Simulation summary

According to r2SCAN on HSE06 geometries, the point defect Tc_{Si} in 4H-carborundum (4H polytype, charge 0, spin 1/2, on the quasi-cubic site of Si, about C1 symmetry, nucleus: C with 3 Si at 1.87 to 1.89 Å and 1 Tc at 1.97 Å, 1.97 Å from the atom with the most spin, mean of 2 alike) (remark: in a test radical the isotropic part was over 25% off the all-electron value) has a carbon-13 contact hyperfine coupling of -9.18 MHz and a dipolar part of the ¹³C hyperfine interaction, (A∥ − A_iso)/2 of 2.09 MHz. According to r2SCAN on HSE06 geometries, a V_{C}-Ge_{C} pair in cubic diamond (carbon) (charge -1, spin 1/2, about C2h symmetry, nucleus: C with 3 C at 1.51 to 1.54 Å and 1 Ge at 2.00 Å, 2.74 Å from the atom with the most spin, mean of 2 alike) (remark: in a test radical the isotropic part was over 25% off the all-electron value) has a carbon-13 contact hyperfine coupling of -13.8 MHz and a dipolar part of the ¹³C hyperfine interaction, (A∥ − A_iso)/2 of -1.27 MHz.